free-standing (110) slab of monoclinic (P21/c) Hf0.5Zr0.5O2 with 8 cation layers, Hf and Zr on alternating planes, each surface covered with 3 HF per 38 Å² cell
functional: r2SCAN+rVV10
remark: not checked against measurements; sensitive to the arrangement of H
effective coordination number in cation layer 1 (counted from the face with the higher vacuum level): 6.5
effective coordination number in cation layer 2 (counted from the face with the higher vacuum level): 6.7
effective coordination number in cation layer 3 (counted from the face with the higher vacuum level): 6.7
effective coordination number in cation layer 4 (counted from the face with the higher vacuum level): 6.7
effective coordination number in cation layer 5 (counted from the face with the higher vacuum level): 6.8
effective coordination number in cation layer 6 (counted from the face with the higher vacuum level): 6.7